First-principles data

## AgPd2F6 (space group C2/m)
HSE06 results
calculated E_g^dir: 1.66 eV

## Sr2Pt3Ge5 (space group Ibam)
r2SCAN results
plasma frequency: 3.32 eV
rms Fermi velocity ⟨v_F²⟩^(1/2): 4.94 ×10⁵ m/s
ρλ: 23.6 ×10⁻¹⁶ Ω m²
smallest intraband plasma frequency: 3.12 eV
largest intraband plasma frequency: 3.67 eV
product of resistivity and electron mean free path along the most favourable axis: 20.3 ×10⁻¹⁶ Ω m²

## Y6Pt5Cu (space group Immm)
r2SCAN results
unscreened intraband plasma energy: 5.27 eV
smallest principal Drude plasma energy ħω_p: 4.80 eV
lowest plasmon frequency: 10.93 eV
plasmonic quality factor −ε_1/ε_2 at 633 nm: 0.40
solar absorptivity of the opaque material: 39 %
luminous transmittance of a 10 nm thick film: 46 %

## SrGeF (space group R-3m)
r2SCAN results
bulk modulus B_0: 60 GPa

## Mg14ZnMnO16 (space group Pmmm)
r2SCAN+U shifted to the HSE06 gap results
refractive index n along [100] at λ = 589 nm: 1.76
n (E ∥ b, λ = 589 nm): 1.76
refractive index along the c axis at 589 nm: 1.75

## Sr2La4Mg2RuO12 (space group I4/mmm)
r2SCAN results
plasma frequency: 1.51 eV
rms Fermi velocity ⟨v_F²⟩^(1/2): 4.41 ×10⁵ m/s
ρλ: 98.7 ×10⁻¹⁶ Ω m²
smallest intraband plasma frequency: 0.01 eV
largest intraband plasma frequency: 1.85 eV
product of resistivity and electron mean free path along the most favourable axis: 65.8 ×10⁻¹⁶ Ω m²

## C13H14Cl2N4OZn (space group P2/c)
r2SCAN+rVV10 results
energy separation between the two highest valence bands: 0.00 eV

## Hf2CrSi2 (space group P4/mbm)
r2SCAN results
abs(m_spin) on Cr (SOC): 2.56 μ_B

## WRhPt (space group I4mm)
r2SCAN results
average net Bader charge per W atom: 0.94 e
average net Bader charge per Rh atom: -0.35 e
average net Bader charge per Pt atom: -0.59 e

## TlMnTiCl6 (space group Cc)
r2SCAN+U+rVV10 results
b-axis hole effective mass: 5.1 m_0
m_h at 10° to [100]: 13 m_0

## BaMn(PO4)ClF (space group P21/c)
r2SCAN+U results
average net Bader charge per Ba atom: 1.70 e
average net Bader charge per Mn atom: 1.93 e
average net Bader charge per P atom: 3.90 e
average net Bader charge per O atom: -1.48 e
average net Bader charge per Cl atom: -0.77 e
average net Bader charge per F atom: -0.83 e

## Y2MgMnO6 (space group P21/c)
r2SCAN+U results
electron effective mass along b: 2.0 m_0
m_e* (5° from [100]): 4.4 m_0
m_e* (5° from c*): 5.0 m_0